Within r2SCAN+rVV10, Ce3 Li3 Pa1 Se8 [R-3m] is found to have an electron effective mass of 1.60 electron masses. calcium pyroantimonate (Ca2Sb2O7) [Imma] was studied in r2SCAN, where its electron effective mass equals 0.35 electron masses. Within r2SCAN+rVV10, K1 P1 Se4 Sr1 [P21/m] is found to have an electron effective mass of 0.81 electron masses. magnesium fluoroborate (Mg(BF4)2) [C2/m] was studied in r2SCAN+rVV10, where its electron effective mass equals 0.64 electron masses. Within r2SCAN, gadolinium orthotantalate (GdTaO4) [Cmc21] is found to have an electron effective mass of 1.60 electron masses. Dy2 S5 Sn1 [Pbam] was studied in r2SCAN, where its electron effective mass equals 0.27 electron masses. Within r2SCAN, Dy5(BO3)2F9 [C2/c] is found to have an electron effective mass of 1.20 electron masses. Within r2SCAN, strontium yttrate (SrY2O4) [Fd-3m] is found to have an electron effective mass of 0.48 electron masses. Ba1 Se12 Sr3 Zr4 [Pm] was studied in r2SCAN+rVV10, where its electron effective mass equals 0.63 electron masses. Within r2SCAN+rVV10, Tl2SeOF4 [Cmcm] is found to have an electron effective mass of 0.50 electron masses. Within r2SCAN+rVV10, Cl6 Pa1 Sr1 [C2/m] is found to have an electron effective mass of 8.40 electron masses. Am1 O3 Rb1 [Pm-3m] was studied in r2SCAN, where its electron effective mass equals 2.90 electron masses. ScNb3Se6 [P63/mcm] was studied in r2SCAN, where its electron effective mass equals 0.54 electron masses. Within r2SCAN+U, YAcCr2O8 [F222] is found to have an electron effective mass of 4.80 electron masses. Within r2SCAN+rVV10, Br2 Ca1 I2 Sr1 [C2/m] is found to have an electron effective mass of 0.78 electron masses. Br3 Cd1 Na1 [R-3] was studied in r2SCAN+rVV10, where its electron effective mass equals 0.34 electron masses. O5 Pd2 Y2 [P42/m] was studied in r2SCAN, where its electron effective mass equals 1.70 electron masses. Within r2SCAN, La2PN [P2/c] is found to have an electron effective mass of 0.58 electron masses. Within r2SCAN, Cd2GeP4 [Pnma] is found to have an electron effective mass of 0.40 electron masses. Within r2SCAN, Ge1 Ru1 Se1 [Pmn21] is found to have an electron effective mass of 0.83 electron masses. Within r2SCAN, ErPdSb [F-43m] is found to have an electron effective mass of 0.54 electron masses. samarium sesquioxide (Sm2O3) [Ia-3] was studied in r2SCAN, where its electron effective mass equals 0.55 electron masses. Within r2SCAN+rVV10, RbCl3 [Pnma] is found to have an electron effective mass of 13.00 electron masses. Cs2CoVS4 [Fddd] was studied in r2SCAN+rVV10, where its electron effective mass equals 20.00 electron masses. As2 Ba1 Be2 [I4/mmm] was studied in r2SCAN, where its electron effective mass equals 0.49 electron masses. Mn1 O7 P2 Zn1 [P-1] was studied in r2SCAN+U, where its electron effective mass equals 0.47 electron masses. Within r2SCAN+U, brackebuschite (Pb2MnV2O8(OH)) is found to have an electron effective mass of 4.70 electron masses. Br6 Sn1 Tl2 Zn1 [R-3] was studied in r2SCAN+rVV10, where its electron effective mass equals 0.37 electron masses. Within r2SCAN+U, Li2FeV(PO4)2F2 [P-1] is found to have an electron effective mass of 44.00 electron masses. Br5 Cl1 Ti1 Tl2 [I4mm] was studied in r2SCAN+rVV10, where its electron effective mass equals 1.80 electron masses. Na2 O12 Sr1 V4 [P4/nbm] was studied in r2SCAN, where its electron effective mass equals 40.00 electron masses. K1 Lu1 Se2 [R-3m] was studied in r2SCAN+rVV10, where its electron effective mass equals 0.49 electron masses.